Q: What does r2SCAN meta-GGA give for rhombohedral MgPd2In4 (R-3m)?
A: The absorption cross section per particle volume (C_abs/V) for a small sphere immersed in water, 400 to 700 nm is 19 μm²/μm³ and the absorption cross section per particle volume (C_abs/V) for a small sphere immersed in water, 700 to 1350 nm is 2.1 μm²/μm³.

Q: What does r2SCAN+rVV10 give for orthorhombic GdSb2 (Cmce)?
A: The modulus of rigidity (G) is 35.6 GPa, the modulus of elasticity is 90.2 GPa, the negative ratio of transverse to axial strain is 0.27, the crystal density is 7.95 g/cm³, the bulk modulus is 62.8 GPa and the universal anisotropic index is 0.86.

Q: What does r2SCAN meta-GGA give for orthorhombic MgNiIn (Pnma)?
A: The ε2 at 3 eV excluding the intraband (Drude) term is 11 and the ε2 at 5 eV excluding the intraband (Drude) term is 4.7.

Q: What does r2SCAN meta-GGA give for monoclinic Pa2ClF8 (C2/m)?
A: The nearest-neighbour Pa–F distance is 2.02 Å and the nearest-neighbour Pa–Cl distance is 2.77 Å.

Task: estimate the r2SCAN meta-GGA result for AgIn6Ga3 (P21/c).
Answer: nearest-neighbour In–Ga distance 2.79 Å and nearest-neighbour Ag–In distance 2.83 Å

Q: What does r2SCAN meta-GGA give for the 119Sn Mössbauer spectrum of monoclinic La2PdSn2 (C2/m)?
A: The mean isomer shift δ with respect to CaSnO3 or SnO2 is 1.87 mm/s.

Task: estimate the r2SCAN meta-GGA result for tetragonal YCoRuP2 (I-4m2).
Answer: nearest-neighbour Co–P distance 2.30 Å, nearest-neighbour Ru–P distance 2.30 Å and nearest-neighbour Y–P distance 2.98 Å

Task: estimate the r2SCAN meta-GGA result for Na3WO4F (Pnma).
Answer: SOC-corrected cohesive energy 5.01 eV/atom

Q: What does r2SCAN meta-GGA give for PbBeSi2O6 (C2/c)?
A: The energy above the convex hull is 57 meV per atom, the cohesion energy is 5.94 eV/atom, the crystal density is 4.88 g/cm³ and the formation energy per atom including spin-orbit coupling is -2.605 eV/atom.

Task: estimate the r2SCAN+rVV10 result for triclinic SrSn4Te6 (P1).
Answer: Sn 5s electron count per atom (filled states) 1.8, mean energy of the filled tin 5s states measured from the valence band edge -6.60 eV, Sn 5p electron count per atom (filled states) 2.1, Te 5s electron count per atom (filled states) 1.8, mean energy of the filled tellurium 5s states measured from the valence band edge -11.16 eV and Te 5p electron count per atom (filled states) 4.4

Q: What does r2SCAN meta-GGA give for tetragonal Zr4VZn3 (P4/mmm)?
A: The modulus of rigidity (G) is 48.9 GPa, the modulus of elasticity is 128 GPa, the negative ratio of transverse to axial strain is 0.31, the crystal density is 6.80 g/cm³, the bulk modulus is 112 GPa and the universal anisotropic index is 1.2.

Q: What does r2SCAN meta-GGA give for tetragonal Au4Sn2GeBi (I4/mmm)?
A: The ε2 at 3 eV excluding the intraband (Drude) term is 5.7 and the ε2 at 5 eV excluding the intraband (Drude) term is 3.2.

Q: What does r2SCAN meta-GGA give for hexagonal Hf3Zr3FeBi2 (P-62m)?
A: The nearest-neighbour Hf–Fe distance is 2.60 Å and the nearest-neighbour Zr–Bi distance is 3.04 Å.

Q: What does r2SCAN meta-GGA give for rhombohedral NaCd4P3 (R-3m)?
A: The electron band mass is 0.08 m₀.

Task: estimate the r2SCAN meta-GGA result for TaMoFe4 (F-43m).
Answer: magnetic moment at the Ta site -0.26 μB, magnetic moment at the Mo site 0.44 μB and magnetic moment at the Fe site 2.53 μB

Task: estimate the r2SCAN meta-GGA result for tetragonal DyPaN2Se (I4mm).
Answer: splitting of the top two valence bands 0.00 eV

Task: estimate the r2SCAN+rVV10 result for rhombohedral RbCd4AsP2 (R-3m).
Answer: modulus of rigidity (G) 24.6 GPa, modulus of elasticity 62.6 GPa, negative ratio of transverse to axial strain 0.27, crystal density 5.47 g/cm³, bulk modulus 44.0 GPa and universal anisotropic index 0.34

Task: estimate the r2SCAN+rVV10 result for triclinic C24H26Cr (P-1).
Answer: electron effective mass along a direction 6° from [11−1] 15 m₀ and electron effective mass along a direction 23° from [1−11] 47 m₀

Q: What does r2SCAN meta-GGA give for orthorhombic CaLa2Cu2Zn2Si4 (Immm)?
A: The average interband ε₂ between 800 and 2500 nm is 25.

Task: estimate the r2SCAN meta-GGA result for LiTl3F4 (Pmn21).
Answer: mean Bader charge on lithium atoms 0.91 e, mean Bader charge on thallium atoms 0.80 e and mean Bader charge on fluorine atoms -0.83 e

Task: estimate the r2SCAN meta-GGA result for hexagonal Ti10Ga3Sb3 (P-62m).
Answer: color coordinate L* 77, a* (CIELAB colour) 1, yellowness (b*) 11 and C* (CIELAB color) 11

Task: estimate the r2SCAN+rVV10 result for CuPtSe4 (C2/m).
Answer: partial DOS of Cu 3d states at EF per eV and Cu atom 0.30, partial DOS of Pt 5d states at EF per eV and Pt atom 0.19 and partial DOS of Se 4p states at EF per eV and Se atom 0.47

Q: What does r2SCAN meta-GGA give for orthorhombic Ba3Pd2Ag3 (Cmcm)?
A: The ρ × λ (worst axis) is 50.4 ×10⁻¹⁶ Ω m².

Q: What does r2SCAN+rVV10 give for Cs2MgHg2Te4 (C2/m)?
A: The formation energy from the elements is -0.79 eV/atom.